Calculations on SiAsH [R-3] with r2SCAN meta-GGA yield an ε∞ (r2SCAN) of 7.43.

With r2SCAN meta-GGA, we obtain for TlCdBr3 [Cmcm] an ε∞ (r2SCAN) of 4.61.

With r2SCAN meta-GGA, we obtain for CaZn(CO3)2 [R32] an ε∞ (r2SCAN) of 2.87.

Calculations on Ba2SbH [P4/nmm] with r2SCAN meta-GGA yield an ε∞ (r2SCAN) of 8.13.

With r2SCAN meta-GGA, we obtain for LuGaWO6 [P312] an ε∞ (r2SCAN) of 4.61.

Calculations on Rb2RaSiS4 [I-42m] with r2SCAN meta-GGA yield an ε∞ (r2SCAN) of 3.86.

Calculations on KNaC2 [Pnma] with r2SCAN meta-GGA yield an ε∞ (r2SCAN) of 2.68.

With r2SCAN meta-GGA, we obtain for Rb2LiAlF6 [Fm-3m] an ε∞ (r2SCAN) of 2.12.

With r2SCAN meta-GGA, we obtain for CsPaSe3 [Pm-3m] an ε∞ (r2SCAN) of 8.94.

Calculations on double perovskite cesium sodium bismuth chloride with r2SCAN meta-GGA yield an ε∞ (r2SCAN) of 2.97.

With r2SCAN meta-GGA, we obtain for K3Mg2F7 [I4/mmm] an ε∞ (r2SCAN) of 2.00.

With r2SCAN meta-GGA, we obtain for magnesium thioaluminate [I-4] an ε∞ (r2SCAN) of 4.18.

With r2SCAN meta-GGA, we obtain for lithium molybdate [I-42d] an ε∞ (r2SCAN) of 2.88.

With r2SCAN meta-GGA, we obtain for TeOF2 [Pnma] an ε∞ (r2SCAN) of 3.53.

With r2SCAN meta-GGA, we obtain for magnesium hexafluorozirconate [P4_2/m] an ε∞ (r2SCAN) of 2.45.

Calculations on α-lithium aluminium hydride with r2SCAN meta-GGA yield an ε∞ (r2SCAN) of 2.90.

With r2SCAN meta-GGA, we obtain for monoclinic strontium zinc tungstate an ε∞ (r2SCAN) of 4.40.

Calculations on LuBiO3 [Pna2_1] with r2SCAN meta-GGA yield an ε∞ (r2SCAN) of 5.13.

With r2SCAN meta-GGA, we obtain for magnesium orthotellurate [R-3] an ε∞ (r2SCAN) of 3.12.

Calculations on Cs4MoO4(O2) [C2] with r2SCAN meta-GGA yield an ε∞ (r2SCAN) of 2.81.

With r2SCAN meta-GGA, we obtain for chalcopyrite ZnSnP2 [I-42d] an ε∞ (r2SCAN) of 10.50. Measurements on it find an electronic permittivity of 8.08 (chalcopyrite, 300 K).

Calculations on SiB2O5 [I-4] with r2SCAN meta-GGA yield an ε∞ (r2SCAN) of 1.58.

Calculations on germylrubidium [P2_1/m] with r2SCAN meta-GGA yield an ε∞ (r2SCAN) of 3.29.

With r2SCAN meta-GGA, we obtain for elpasolite K2LiAlF6 an ε∞ (r2SCAN) of 2.03.

Calculations on MgSO4·5H2O [P-1] with r2SCAN meta-GGA yield an ε∞ (r2SCAN) of 2.26.

With r2SCAN meta-GGA, we obtain for Na2CdO2 [C2/c] an ε∞ (r2SCAN) of 3.71.

Calculations on alpha-magnesium hydride [P4_2/mnm] with r2SCAN meta-GGA yield an ε∞ (r2SCAN) of 3.63.

Calculations on Ba3SbI3 [Pm-3m] with r2SCAN meta-GGA yield an ε∞ (r2SCAN) of 5.14.

Calculations on Na2Zn(SeO4)2·2H2O [P-1] with r2SCAN meta-GGA yield an ε∞ (r2SCAN) of 2.74.

Calculations on Ba2P2S6 [R-3m] with r2SCAN meta-GGA yield an ε∞ (r2SCAN) of 4.96.

With r2SCAN meta-GGA, we obtain for Si3ON3H [P21] an ε∞ (r2SCAN) of 3.18.

With r2SCAN meta-GGA, we obtain for KSr2YSe4 [Cmmm] an ε∞ (r2SCAN) of 4.84.